{"formula": "epsilon-Co", "sg": "P4_132", "case": "isolated Pd solute atom", "xc": "DFT-r2SCAN", "solution energy of Pd on the Co site [eV]": 0.08, "solution energy of Pd on the Co site at saturation [eV]": 0.12, "ΔV per Pd-for-Co substitution [Å^3]": 5.0}